DFT results

With r2SCAN+rVV10, we obtain for In4GeTe4 [I-43m] a net magnetic moment μ of 0.00 μB/atom.

Calculations on BaLaIrH6Te [P2/m] with r²SCAN yield a ΔE_f of -0.90 eV/atom.

With HSE06, we obtain for GeF2 [P212121] a theoretical smallest direct band-gap energy E_g,dir of 5.56 eV and a theoretical band gap including spin-orbit coupling of 5.15 eV.

When InP (F-43m) is measured, the shear modulus is 33 GPa and the Young's modulus is 89 GPa. With r2SCAN+rVV10, we obtain for WZ indium phosphide a modulus of rigidity of 33 GPa and a Young's modulus of 86 GPa.